{"formula": "gaseous ZrCl3(NEtMe)", "case": "name: trichloro(ethylmethylamido)zirconium", "xc": "B2GP-PLYP-D3(BJ)//ωB97X-D3(BJ)", "remark": "not checked against measurements", "vertical ionization potential [eV]": 9.17, "adiabatic IP [eV]": 8.50, "EA (vertical) [eV]": 0.27, "adiabatic electron affinity (AEA) [eV]": 0.92, "anion vertical electron detachment energy (VEDE) [eV]": 1.46}
{"formula": "reduced-density amorphous InGaZnO₄ (ρ = 4.75 g cm⁻³)", "case": "24 In atoms, undefected host, quenched structure no. 7", "xc": "r²SCAN with semicore states", "remark": "such values missed their lab check, which had only other elements; a learned potential made the glass", "average magnitude of the ¹¹⁵In quadrupole coupling constant C_Q over all In atoms [MHz]": 252, "mean indium-115 quadrupolar coupling magnitude C_Q for the 17 atoms with 5 oxygen nearest neighbours [MHz]": 250, "mean indium-115 quadrupolar coupling magnitude C_Q for the 5 atoms with 6 oxygen nearest neighbours [MHz]": 199}
{"formula": "Pb–O bond in gas-phase PbO", "xc": "r²SCAN-D4//ωB97X-D3(BJ)", "remark": "not checked against measurements; an atom's spin-orbit lowering may be too small", "bond strength (BDE, 0 K) [eV]": 4.10}
{"formula": "amorphous mixed oxide of indium, gallium and zinc in the atomic proportions 3:1:2", "case": "O atom (bonded to 3 In and 1 Ga at 1.85 to 2.36 Å), undefected host, quenched structure no. 3", "xc": "r²SCAN", "remark": "such values missed their lab check; a learned potential made the glass", "¹⁷O quadrupolar coupling constant C_Q [MHz]": -4.04, "quadrupole asymmetry parameter η": 0.54}